DFT results

- wurtzite ZnS [P63mc]: PBEsol, with HSE06's band energies weighted electron mobility, the mobility times the density-of-states mass to the power 3/2 39 cm²/(V s), electron mobility along c, where the crystal is tetragonal, trigonal or hexagonal 460 cm²/(V s)
- O3-NaScO2: PBEsol, with HSE06's band energies weighted electron mobility, the mobility times the density-of-states mass to the power 3/2 130 cm²/(V s), electron mobility along c, where the crystal is tetragonal, trigonal or hexagonal 21 cm²/(V s), valley factor of the electrons 3.4
- CaMg2Sb2 [P-3m1]: PBEsol, with HSE06's band energies weighted electron mobility, the mobility times the density-of-states mass to the power 3/2 140 cm²/(V s), weighted hole mobility, the mobility times the density-of-states mass to the power 3/2 39 cm²/(V s), hole mobility in the basal plane, where the crystal is tetragonal, trigonal or hexagonal 150 cm²/(V s), electron mobility along c, where the crystal is tetragonal, trigonal or hexagonal 60 cm²/(V s), ambipolar mobility 168 cm²/(V s)
- tetragonal BaS3 [P-42_1m]: PBEsol, with HSE06's band energies weighted electron mobility, the mobility times the density-of-states mass to the power 3/2 32 cm²/(V s), electron mobility along c 9 cm²/(V s)